Ca4GeN8Sn3 (space group No. 166) | r2SCAN meta-GGA | electron band mass: 0.23 mₑ
CrS6ScY2 (space group No. 14) | r2SCAN meta-GGA | electron band mass: 2.00 mₑ